Computed values

[transition-state theory on r2SCAN+rVV10] amorphous HfO2 with 6.7 OH per nm², reaction O-H* + HfCp(NMe2)3 → O-Hf(C5H5)(NMe2)2* + HNMe2 (HfCp(NMe2)3 = (cyclopentadienyl)tris(dimethylamido)hafnium) at a full inhibitor layer of benzotriazole (bound by benzotriazole + OH* → C6H4N3* + H2O; 4.2 per nm²), 1.19 nm² cell, gas at 10 Pa (remark: not checked against measurements; a surface atom is drawn up, over an unknown barrier; from a constrained structure, not a true saddle; one patch of a glass that a learned potential made; with estimated vibrations): log10 of the forward rate constant from the adsorbed state (s⁻¹) at 250 °C = -34.8
[optB88-vdW//r2SCAN+rVV10] bare Ru(0001) surface, bis(cyclopentadienyl)dimethylhafnium adsorbed on a full inhibitor layer of (dimethylamino)trimethylsilane (bound by SiMe3(NMe2) → SiC5H14N* + ½ H2; 1.9 per nm²), less one molecule per cell,, surface cell area 1.57 nm² (remark: not checked against measurements; the inhibitors move aside, over an unknown barrier): adsorption energy of the intact molecule, negative when bound = -1.02 eV
[HSE06-D3(BJ)//r2SCAN+rVV10] amorphous SiO2 with 4.1 OH per nm², reaction [C2H3O2]* + CoCp(CO)2 → [C2H3O2]Co(C5H5)(CO)* + CO (CoCp(CO)2 = dicarbonyl(cyclopentadienyl)cobalt) at a full inhibitor layer of acetic acid (bound by AcOH + OH* → C2H3O2* + H2O; 3.4 per nm²), 1.45 nm² cell (remark: not checked against measurements; one patch of a glass that a learned potential made; the slab has a lower form): ΔE, separated reactants → adsorbed products = 1.11 eV, reaction energy to the fully separated products, referenced to the separated reactants = 1.31 eV
[transition-state theory on optB88-vdW//r2SCAN+rVV10] bare W(110) surface, reaction CHO2* + H2O → HCOOH + OH* at a full inhibitor layer of HCOOH (bound by HCOOH → CHO2* + ½ H2; 7.4 per nm²), 1.48 nm² slab cell, gas phase at 10 Pa (remark: r2SCAN+rVV10 missed its lab check on layers' densities and losses; the loss may only thin the layer): log10(r_net / s⁻¹) per site at 150 °C, competing reactions neglected = -7.7, log10(r_net / s⁻¹) per site at 250 °C, competing reactions neglected = -5.0, log10(r_net / s⁻¹) per site at 350 °C, competing reactions neglected = -3.1, log10(r_net / s⁻¹) per site at 450 °C, competing reactions neglected = -1.8
[r2SCAN+rVV10] amorphous Al₂O₃ surface with an OH density of 7.2 nm⁻², MoCl5 adsorbed on a full inhibitor layer of pinacolborane (bound by HBpin + H* → BC6H12O2* + H2; 2.7 per nm²), surface cell area 1.11 nm² (remark: not checked against measurements; one patch of a glass that a learned potential made; the slab has a lower form): adsorption energy of the intact molecule, negative when bound = -0.67 eV
[transition-state theory on rev-vdW-DF2//r2SCAN+rVV10] Si₀.₅Ge₀.₅(100) whose mixed Si-Ge dimers bear OH on Si and H on Ge, on alternating sides of the row, reaction MoF6 → MoF6* (in which the surface's Si-Ge bond parts), 1.22 nm² slab cell, gas phase at 10 Pa (remark: this method missed its lab check on sticking probabilities; a spin crossing wasn't calculated; an electron probably moves on adsorption; its electronic state is in doubt; one random arrangement of the alloy; the path was followed in a higher electronic state; with estimated vibrations): Arrhenius E_a of the reaction from the adsorbed state at 250 °C = 0.76 eV, log10 of the forward rate constant from the adsorbed state (s⁻¹) at 250 °C = 5.0
[transition-state theory on rev-vdW-DF2//r2SCAN+rVV10] bare TiN(100), reaction Ru(cymene)(chd) → Ru(cymene)* + chd* (Ru(cymene)(chd) = (1,3-cyclohexadiene)(p-cymene)ruthenium) at a full inhibitor layer of bis(dimethylamino)dimethylsilane (bound by SiMe2(NMe2)2 → SiC4H12N* + C2H6N*; 1.1 per nm²), 1.78 nm² cell, gas at 10 Pa (remark: not checked against measurements; a spectator ligand has slipped on or left its metal; an unconfirmed saddle; other bonds change too; with estimated vibrations): log k_b (base 10, backward reaction, s⁻¹) at 250 °C = -0.3
[r2SCAN+rVV10] model of the native oxide film on cobalt, wurtzite CoO(0001) with bridging OH at a surface density of 5.7 nm⁻², reaction O-[C6H11]* + HfCl4 → O-HfCl3* + [C6H11]Cl* at a full inhibitor layer of 3-hexyne (bound by hexyne + H* → C6H11*; 2.8 per nm²), less one molecule per cell,, surface cell area 1.40 nm² (remark: an unconfirmed saddle): transition-state C–Cl distance (reacting atoms) = 1.84 Å, transition-state Hf–O distance (reacting atoms) = 1.93 Å, transition-state C–O distance (reacting atoms) = 1.95 Å, transition-state Hf–Cl distance (reacting atoms) = 2.83 Å
[transition-state theory on rev-vdW-DF2//r2SCAN+rVV10] disordered RuO2 layer on Ru(0001), with 3.8 OH per nm² (a model of ruthenium's native oxide), tetrakis(dimethylamido)hafnium adsorbed on a full inhibitor layer of bis(dimethylamino)dimethylsilane (bound by SiMe2(NMe2)2 + H* → SiC4H12N* + C2H7N; 1.9 per nm²), 1.57 nm² cell, gas at 10 Pa (remark: not checked against measurements; a surface atom is drawn up, over an unknown barrier; its electronic state is in doubt; one patch of a glass that a learned potential made; with estimated vibrations): log10(θ) at adsorption-desorption equilibrium for the intact molecule, 250 °C, reactions ignored = -12.5
[optB88-vdW//r2SCAN+rVV10] hydroxylated monoclinic ZrO2(-111), with 4.5 bridging OH per nm², carrying the product of Ru(C6H6)(chd) → Ru(C6H6)* + chd, reaction Ru(C6H6)* + H2 → Ru(H2)* + C6H6 (with the co-reactant's H-H bond parted), surface cell area 1.33 nm² (remark: not checked against measurements): reaction energy to the fully separated products, referenced to the separated reactants = 1.43 eV
[transition-state theory on rev-vdW-DF2//r2SCAN+rVV10] bare Cu(111) surface, reaction Ru(PhEt)(Et-chd) → Ru(PhEt)* + Et-chd* (Ru(PhEt)(Et-chd) = (1-ethyl-1,4-cyclohexadiene)(ethylbenzene)ruthenium) at a full inhibitor layer of aniline (bound by aniline → C6H6N* + ½ H2; 5.4 per nm²), less one molecule per cell,, 1.48 nm² slab cell, gas phase at 10 Pa (remark: not checked against measurements; a surface atom is drawn up, over an unknown barrier; from a constrained structure, not a true saddle; the inhibitors move aside, over an unknown barrier; with estimated vibrations): Arrhenius E_a of the reaction from the adsorbed state at 250 °C = 3.29 eV, log10 of the forward rate constant from the adsorbed state (s⁻¹) at 250 °C = -15.8, log10 γ (γ = reaction probability per collision) at 250 °C = -30.1
[r2SCAN+rVV10] a-MoO₃ surface (4.1 OH nm⁻²) representing the native oxide of molybdenum, reaction O-[C4H12NSi]* + Ru(EtCp)2 → O-Ru(EtCp)* + [C4H12NSi]EtCp (Ru(EtCp)2 = bis(ethylcyclopentadienyl)ruthenium) at a full inhibitor layer of bis(dimethylamino)dimethylsilane (bound by SiMe2(NMe2)2 + H* → SiC4H12N* + C2H7N; 2.0 per nm²), less one molecule per cell,, surface cell area 1.46 nm² (remark: not checked against measurements; from a constrained structure, not a true saddle; its electronic state is in doubt; one patch of a glass that a learned potential made; the adsorbed precursor is ionized, so this holds only at about one per cell): activation barrier from the adsorbed state = 3.46 eV
[optB88-vdW//r2SCAN+rVV10] bare Co(0001), reaction Ru(EtCp)2 → C14H17Ru* + H* (by C-H scission; Ru(EtCp)2 = bis(ethylcyclopentadienyl)ruthenium) at a full inhibitor layer of bis(dimethylamino)dimethylsilane (bound by SiMe2(NMe2)2 → SiC6H17N2* + ½ H2; 0.7 per nm²), 1.47 nm² cell (remark: not checked against measurements; the inhibitors move aside, over an unknown barrier): activation barrier from the adsorbed state = 0.43 eV
[optB88-vdW//r2SCAN+rVV10] Si(110):H with one Si–H bond per top-layer atom, reaction Si-H* + Ru(dmbd)(CO)3 → Si-Ru(CO)3(dmbd·H)* (Ru(dmbd)(CO)3 = tricarbonyl(2,3-dimethylbutadiene)ruthenium), surface cell area 1.25 nm² (remark: r2SCAN+rVV10 missed its lab check on barriers): activation barrier from the adsorbed state = 1.54 eV, apparent barrier (transition state vs. separated reactants) = 0.91 eV
[transition-state theory on rev-vdW-DF2//r2SCAN+rVV10] bare Mo(110) surface, reaction WCl5 → WCl4* + Cl*, 1.12 nm² slab cell, gas phase at 10 Pa (remark: this method missed its lab check on sticking probabilities; a lower path may exist; a structure isn't fully relaxed; with estimated vibrations): log10 of the forward rate constant from the adsorbed state (s⁻¹) at 250 °C = 11.5
[transition-state theory on HSE06-D3(BJ)//r2SCAN+rVV10] β-Si3N4(0001) with 6.0 OH and 6.0 NH per nm², carrying the product of O-H* + Ru(PhEt)(Et-chd) → O-Ru(PhEt)(Et-chd·H)*, H2 adsorbed, 1.50 nm² cell, gas at 10 Pa (remark: not checked against measurements; the slab has a lower form): log10(θ) at adsorption-desorption equilibrium for the intact molecule, 250 °C, reactions ignored = -7.4